Computed values

When HgCu7 (Fm-3m, cubic) is calculated with OFR2, the formation energy is 0.10 eV/atom.
When In4Bi2SeS (I-4m2, tetragonal) is calculated with SevenNet-0 (machine-learned potential), the formation energy is -0.20 eV/atom.